Calculations on an O atom (bonded to 1 Ga and 3 Zn at 1.84 to 2.07 Å) in a-InGaZnO4 at a low density of 4.75 g/cm³ (quenched sample no. 3, free of defects) with LAK on r2SCAN geometries (remark: such values missed their lab check; a learned potential made the glass) yield a C_Q (e²qQ/h) of ¹⁷O of 2.70 MHz.